Calculated properties

1. Na2BeF4 (space group No. 14): r²SCAN bandgap pressure coefficient α_P 108 meV/GPa, calculated V(dE_g/dV) -4.46 eV, calculated rate of change of the minimum vertical gap with the natural logarithm of volume -4.46 eV, incompressibility K 41.4 GPa
2. Sc3CBi (space group Pm-3m): r²SCAN color coordinate L* 66, CIE 1976 a* coordinate 3, b* value 5, colour coordinate C* (CIELAB) 6
3. LaNi4Ir (space group Cmmm): r²SCAN modulus of the Ir atomic spin moment with SO coupling 0.19 μB, total spin moment M_spin with spin–orbit coupling (SOC) 1.63 μB per formula unit
4. Ba2Pt3NbO12 (space group C2): r²SCAN N_5d(E_F) of Ba in states/(eV·Ba atom) 0.033, N_5d(E_F) of Pt in states/(eV·Pt atom) 0.35, N_4d(E_F) of Nb in states/(eV·Nb atom) 0.017, N_2p(E_F) of O in states/(eV·O atom) 0.19
5. RaSrHfSnO6 (space group No. 216): r²SCAN mean atoms-in-molecules (AIM) charge on Ra 1.60 e, mean atoms-in-molecules (AIM) charge on Sr 1.65 e, mean atoms-in-molecules (AIM) charge on Hf 2.68 e, mean atoms-in-molecules (AIM) charge on Sn 2.57 e, mean atoms-in-molecules (AIM) charge on O -1.42 e
6. YSc2Pd4Al (space group No. 166): r²SCAN formation energy per atom -0.90 eV per atom
7. ErCoGa (space group No. 62): r²SCAN total magnetic moment μ_tot excluding 4f electrons 0.00 μB per formula unit
8. K3Ti(O2)2F3 (space group No. 63): r²SCAN n-type DOS effective mass 7.9 m0, electron effective density of states (Nc) at 300 K 5.5e+20 per cm³, energy distance from the lowest conduction band to the next 0.00 eV, m_h* 12 m0, hole density-of-states effective mass 11 m0, effective density of states at the valence band edge at 300 K 8.6e+20 per cm³
9. ZrCrSi (space group No. 139): r²SCAN ħω_p (intraband, unscreened) 3.39 eV, minimum unscreened ħω_p over polarizations 2.42 eV, lowest plasmon excitation energy 17.66 eV, solar absorptivity of the opaque material 47 %, daylight transmittance of a 10 nm film 26 %, width of the hyperbolic frequency range 0.00 eV
10. Y2Ag2Te3S (space group No. 8): r²SCAN+rVV10 shifted to the HSE06 gap calculated onset–gap separation (E_onset − E_gap) 0.65 eV, direct-transition absorption onset at α = 10 × 10⁴ cm⁻¹ 2.40 eV, α_dir(589 nm) 3.2 per μm, maximum theoretical PV efficiency for a 0.5-micrometer-thick absorber (direct absorption only) 18.1 %
11. VMoPt4 (space group No. 47): r²SCAN (remark: metallic, and in good metals electrons carry most of the heat) B/G 2.00, speed of sound (longitudinal) 5.10 km s⁻¹, v_t 2.79 km s⁻¹, Debye-averaged speed of sound 3.11 km s⁻¹, Debye temperature T_D 377 K, κ_ph,min 0.98 W/mK
12. Ti2CrIr2PdAl2 (space group No. 115), Ir-193 Mossbauer data: r²SCAN mean isomer shift δ with respect to metallic iridium 0.87 mm/s
13. ScPd2Si2 (space group No. 36): r²SCAN ε_2 at 3 eV excluding the intraband (Drude) term 12, ε_2 at 5 eV excluding the intraband (Drude) term 8.3
14. Ce5Ta2O12 (space group C2/m): r²SCAN+U O 2p electron count per atom (filled states) 4.8, barycentre of the filled part of the O 2p band referenced to the valence band edge E_v -4.82 eV
15. lanarkite-type Pb2O(SeO4): r²SCAN energy spacing of the two uppermost valence bands 0.07 eV
16. PdMo(NH3)4O4 (space group No. 141): HSE06 calculated electronic band gap 5.06 eV
17. NiPtO4 (space group No. 65): r²SCAN+U volume 10.4 Å³/atom
18. ordered Mg0.5Zn0.5 (space group No. 62): r²SCAN width of the hyperbolic frequency range 0.00 eV, mean imaginary dielectric constant ε₂ due to interband transitions at wavelengths of 800 to 2500 nm 47
19. ordered Ba0.5Sr0.5Sn (space group No. 63): r²SCAN mean atoms-in-molecules (AIM) charge on Ba 1.16 e, mean atoms-in-molecules (AIM) charge on Sr 1.34 e, mean atoms-in-molecules (AIM) charge on Sn -1.25 e
20. C30H24N6 (space group No. 2): r²SCAN+rVV10 energy spacing of the two uppermost valence bands 0.01 eV
21. CaS2O3·6H2O (space group P-1): r²SCAN+rVV10 shifted to the HSE06 gap direct-transition absorption onset at α = 1 × 10⁴ cm⁻¹ 5.87 eV, calculated onset–gap separation (E_onset − E_gap) 0.11 eV, direct-transition absorption onset at α = 10 × 10⁴ cm⁻¹ 6.10 eV, α_dir(589 nm) 0.00 per μm, maximum theoretical PV efficiency for a 0.5-micrometer-thick absorber (direct absorption only) 0.0 %
22. Rb2Ta3Cl9 (space group No. 12): r²SCAN+rVV10 formation energy per atom -1.81 eV per atom
23. Y4GaS3 (space group I4/mmm): r²SCAN mean imaginary dielectric constant ε₂ due to interband transitions at wavelengths of 800 to 2500 nm 16
24. BaCa2Ag9 (space group No. 166): r²SCAN N_5d(E_F) of Ba in states/(eV·Ba atom) 0.83, N_3d(E_F) of Ca in states/(eV·Ca atom) 0.40, N_4d(E_F) of Ag in states/(eV·Ag atom) 0.043
25. Tl2Mn2SnSe6 (space group C2/m): r²SCAN+rVV10 magnetic moment per atom 0.73 Bohr magnetons per atom
26. Na2VO2(PO4) (space group No. 14): r²SCAN n-type DOS effective mass 22 m0, electron effective density of states (Nc) at 300 K 2.6e+21 per cm³, energy distance from the lowest conduction band to the next 0.00 eV, m_h* 7.9 m0, hole density-of-states effective mass 6.9 m0, effective density of states at the valence band edge at 300 K 4.6e+20 per cm³
27. YSc3O (space group No. 14): r²SCAN volume 20.7 Å³/atom
28. Cu2MnV3(PO4)6 (space group P1): HSE06 calculated electronic band gap 0.06 eV
29. Sc6RhAs2 (space group P-62m): r²SCAN magnetic moment per atom 0.42 Bohr magnetons per atom
30. RhSnAs (space group P21/c): HSE06 calculated electronic band gap 0.00 eV
31. Zr6RuSi2 (space group P-62m): r²SCAN g(E_F) 1.13 per eV per atom
32. Hf2AlSi (space group P21/m): r²SCAN Hf 5d electron count per atom (filled states) 3.2, occupied Hf 5d band centre relative to E_F -2.04 eV, Al 3p electron count per atom (filled states) 2.3, occupied Al 3p band centre relative to E_F -3.10 eV, Si 3p electron count per atom (filled states) 3.0, occupied Si 3p band centre relative to E_F -3.51 eV